Calculated properties

When the Ca2Si5N8 (110) surface (Cc, No. 9) (top layer N (out of SiN2), then Si, from the bulk band edges) is calculated with HSE, the ionization potential is 5.97 eV.
When the Mg2CdS3 (010) surface (Fdd2, No. 43) (top layer MgCdS2, then S, from the bulk band edges) is calculated with r²SCAN, the ionization potential is 6.71 eV.